First-principles data

* tetragonal Ni₄Pt (110) surface in I4/m, thickness t = 8.0 Å: DFT (LDA) net magnetic moment 0.58 μB/atom
* orthorhombic WGeSi in Fmm2: r2SCAN+rVV10 calculated band gap 0.00 eV
* orthorhombic TaLaO₄, rhodium on the tantalum site, 1 of 4 replaced: DFT-PBEsol (remark: doubtful) largest spin moment on one atom 0.774 μB
* trigonal PbScIO₆ (112̄0) surface in P312, thickness t = 5.4 Å: HSEsol ionization energy 7.82 eV
* cubic AlNaCs₂F₆ in Fm3̄m, sulfur on the fluorine site, 1 of 24 replaced: DFT-r2SCAN mean distance from the doped site to its nearest neighbour 2.374 Å, change in volume per atom 4.959 %
* Hf3ZrMo2Si4 in Amm2: HISS calculated band gap 0.00 eV
* alpha-CaB₂H₈ in Fddd: DFT-r2SCAN calculated widest gap near the Fermi level 5.356 eV, calculated gap between filled and empty levels 5.356 eV
* PtTe in P63/mmc: DFT-r2SCAN (remark: doubtful) mean Fermi velocity 6.442 10⁵ m/s
* monoclinic TaInOBr₄ in C2: DFT-HSE06 calculated band gap 1.50 eV
* hexagonal GaMg₂ in P6̄2m: DFT-r2SCAN calculated band gap 0.00 eV
* cubic InCoIrSc in F4̄3m: DFT-PBEsol lowest optical phonon at the zone centre (negative if imaginary) 161.2 cm⁻¹
* YMnGe, (001) film, about 14 Å thick (on the ordered crystal's own axes): DFT-PBEsol calculated band gap 0.00 eV
* HfSi2C3 in P3m1, Al substituting for Si (site 4 of 4), 6.25% Al: TASK (remark: doubtful: the moment doesn't fit the electron count, so bands are partly filled on this k-mesh) net spin moment of the cell 0.750 μB, largest spin moment on one atom 0.043 μB
* tetragonal Zr₂N₂O (100) surface in I4/mmm, thickness t = 12.0 Å: DFT-PBEsol ionization energy 4.77 eV
* Ag3PO3 in R3c: MACE-MPA-0 (machine-learned potential) volume 14.0 Å³/atom
* orthorhombic Zn₃Hg₂CdSe₆ in Pmm2: r2SCAN+rVV10 calculated widest gap near the Fermi level 0.626 eV, calculated gap between filled and empty levels 0.626 eV
* Zr5Mo in P4/mmm: PET-MAD-S 1.6 (machine-learned potential) formation energy 0.02 eV/atom
* scheelite-type MoSrO₄ in I4₁/a, palladium on the molybdenum site, 1 of 4 replaced: TM (remark: doubtful) calculated widest gap near the Fermi level 1.852 eV
* ZrAu2 in I4/mmm: MACE-MPA-0 (machine-learned potential) formation energy -0.58 eV/atom
* tetragonal Cu₂NbZr₃ in P4/mmm, neutral copper monovacancy, 24-site supercell: DFT-HSE06 density of states within about 0.4 eV of the Fermi level 0.966 states/eV per atom
* tetragonal PbCl₂F in I4/mmm: DFT-PBEsol mean electron effective mass 0.24 m_e
* orthorhombic AlCu₇Ni₆ in Amm2: EAM (force field) bulk modulus 105 GPa
* monoclinic Ge₂N₂O in Cm, tantalum on the germanium site, 1 of 12 replaced: DFT-r2SCAN (remark: doubtful) largest spin moment on one atom 0.343 μB
* CaPdIn in P31m: DFT-r2SCAN density of states within about 0.4 eV of the Fermi level 0.467 states/eV per atom